First-principles data

O adatom on the mixed Si/Ti-terminated Ti5Si3(0001) surface, oxygen overlayer of 4.2 atoms/nm² (2 per cell), most loosely bound atom at its most stable binding site, others left adsorbed by rev-vdW-DF2 -> vibrational frequency of O in the fixed host (lowest of three modes) 270 cm⁻¹, vibrational frequency of O in the fixed host (middle of three modes) 454 cm⁻¹, vibrational frequency of O in the fixed host (highest of three modes) 535 cm⁻¹